Computed values

When triclinic CuFeO(OH)2F (space group P1, triclinic) (element: Fe) is calculated with r2SCAN+U (U by linear response), the r²SCAN+U bandgap Eg (U from r²SCAN linear response, no V) is 3.02 eV.